Computed values

| Compound | Symmetry | Case | Functional | Remark | Result |
|---|---|---|---|---|---|
| CaCu5-type Cu5Y | P6/mmm | after r2SCAN structural relaxation | HSE06 + Boltzmann transport with a constant mean free path | not checked against measurements | transverse orbital magnetoresistance ratio averaged over three axes for field times mean free path of 100 T nm 2.6 %; transverse orbital magnetoresistance ratio averaged over three axes for field times mean free path of 1000 T nm 51 %; ordinary (orbital) longitudinal magnetoresistance averaged over three axes at a field–mean-free-path product of 100 T nm 1.2 %; ordinary (orbital) longitudinal magnetoresistance averaged over three axes at a field–mean-free-path product of 1000 T nm 18 % |
| amorphous InGaZnO4 (cooled at 3 K/ps) | - | Ga atom (bonded to 5 O; 3.41 Å from the defect) at an O vacancy holding one H (charge -1; as H on metal; the missing O was bonded to 1 In, 1 Ga and 1 Zn; nearest metals In at 1.7 Å, Ga at 1.8 Å, Zn at 2.1 Å, Zn at 2.8 Å and Ga at 3.1 Å) | DFT-r2SCAN | not checked against measurements; a learned potential made the glass; metals trap two of the electrons, and in HSE06 such forms are almost never as stable as charge +1; without the cell's charged background, about 0.2 eV higher per unit of positive charge; with the core hole its sign may differ | Ga 1s XPS binding energy shift (initial-state approximation) referenced to the mean of all Ga sites in the defect-free film -0.18 eV; initial-state chemical shift of the Ga 1s XPS binding energy from the same atom's defect-free value -0.26 eV |
| monoclinic hafnium(IV) oxide | P21/c | Cu interstitial, charge +2, spin 1/2, about Ci symmetry, nucleus: Hf with 7 O at 2.03 to 2.25 Å, 3.78 Å from the atom with the most spin, mean of 2 alike | DFT-HSE06 | hardly checked against measurements for such a metal; the isotropic part lacks core polarization | A_iso(¹⁷⁷Hf) 1.64 MHz; ¹⁷⁷Hf anisotropic hyperfine parameter b (A∥ = a + 2b) 0.60 MHz |
| Br-adsorbed Ru(0001) (θ = 5.3 Br/nm², initially adsorbate-free surface) | - | A = 0.76 nm² per surface cell | rev-vdW-DF2//r²SCAN+rVV10 | r2SCAN+rVV10 missed its lab check on level shifts | surface work function 4.65 eV; change in work function from the unmodified surface -0.59 eV |
| a-SiO2 terminated by OH at an areal density of 4.1 nm⁻² | - | band of the bend of OH bonded to Si (the 3rd highest in wavenumber of 4 such; one mode per cell) at the reacting site after the step O-H* + O-MoCl4* → (O)2MoCl3* + HCl (earlier: MoCl5 binds at O-H and loses Cl as HCl), A_cell = 1.5 nm² | r²SCAN+rVV10 | not checked against measurements; one small patch, and a learned potential made the glass; the product may have lower forms | infrared intensity per cell for polarization perpendicular to the surface 15 km/mol |
| isolated Mg adatom on H-passivated Si(111) with one H per top-layer Si atom | - | no chemical reaction with the support | DFT-PBEsol | the same calculation in r2SCAN+rVV10 missed its lab check | energy released on adsorbing a free atom from vacuum (positive if exothermic) 0.12 eV |
| t-phase ZrO2 (space group P42/nmc) with 6.25 cation% Si | - | in-plane cell vectors of the polar phase's (001) plane scaled by +2% biaxial strain, own orientation of lowest energy, one special quasi-random Zr30Si2O64 cell | DFT-PBEsol | the same calculation in r2SCAN+rVV10 missed its lab check; the tetragonal cell is distorted, and is tetragonal only on average | relative phase energy with the monoclinic film taken as zero 35.1 meV per formula unit |
| Mo | Im-3m | in tension along [100], other stresses relaxed | DFT-r2SCAN | not checked against measurements | ε_eng at peak tensile stress 12.5 % |
| hydrogenated amorphous silicon nitride (a-SiN:H, 20 at.% H, Si44N62H26 supercell) | - | reaction Si-N + H2 → Si-H + H-N of one molecule with one Si-N bond, bond selected as typical, Si–N distance 1.71 Å, first shell of 4 N for the attacked Si and 3 Si for the leaving N, Si–N–Si angles involving the bond 117°, 126° | transition-state theory on r²SCAN+rVV10 | not checked against measurements; the glass is a bond-switching model; the attacked bond doesn't fully break; no tunnelling or back reaction | log10 of the attempt frequency in s⁻¹ at 25 °C, including the zero-point energy factor 11.9; log10 of the first-order rate constant in s⁻¹ at 400 °C for a molecule adjacent to the bond -7.0; common logarithm of the rate per bond in s⁻¹ at sorption equilibrium with 1 bar of gas at 400 °C -14.0; log10 of the attempt frequency in s⁻¹ at 400 °C, including the zero-point energy factor 12.0; log10 of the first-order rate constant in s⁻¹ at 900 °C for a molecule adjacent to the bond 1.0; common logarithm of the rate per bond in s⁻¹ at sorption equilibrium with 1 bar of gas at 900 °C -5.3 |
| pristine copper (111) substrate | - | Cl atom (in ClSn; bonded to Sn, and to 2 Cu of the surface) of reacted SnCl4 (split into Cl2Sn (on Cu) and 2 × Cl (on Cu)), adsorbed at an areal density of 1.14/nm² | r²SCAN on r²SCAN+rVV10 geometries | other products may be lower | Bader charge on Cl in the ground state -0.58 e; net Bader charge of the core-ionized chlorine atom, core-hole charge included -0.04 e; Bader electron gain ΔN of the adsorbate in response to core ionization (overestimates the transferred charge) 0.66 |
| surface reaction cyclo[C(CH2CH3)(SiCl3)CHCHCHCH](ads) → EtCp(ads) + SiCl3(ads) on Si-terminated IrSi(011) (b < a < c setting) | - | - | r²SCAN+rVV10//rev-vdW-DF2 | not checked against measurements | reaction energy relative to isolated adsorbed species, without coadsorbate interactions -1.05 eV |
| W in place of one Rh atom 5.2 Å below the Rh(110) surface | - | - | rev-vdW-DF2 | - | W height above the topmost atoms of the clean surface -5.24 angstrom; W displacement from the ideal lattice site 0.01 angstrom; distance from the tungsten atom to its nearest rhodium neighbor 2.64 angstrom; Bader effective charge of W 1.08 e; maximum displacement of the host atoms 0.05 angstrom |